Calculated properties

compound	space group	case	method	remark	result
LaPt$_4$Pd	P$\bar{6}$m2	-	PET-MAD-S 1.6 (machine-learned potential)	-	mean atomic volume 18.6 Å³/atom
Ga$_4$AlSb$_5$	Imm2	-	GGA-PBEsol	without LO-TO splitting	maximum zone-center phonon frequency (no LO-TO splitting) 314 1/cm
Ti$_2$RuSi$_2$	Immm	-0.8% biaxial strain in the (001) plane	HSE	-	minimum optical phonon frequency ω$_{min}$ at the Γ point (imaginary modes negative) 150.2 1/cm
PtCo$_3$	Pm$\bar{3}$m	-	GGA-PBEsol	-	bulk modulus B$_0$ 236 GPa